Computed values

* ordered Hf0.5Zr0.5O2 (P-4m2): vdW-DF-cx (remark: without LO-TO splitting) maximum zone-center phonon frequency (no LO-TO splitting) 658 cm⁻¹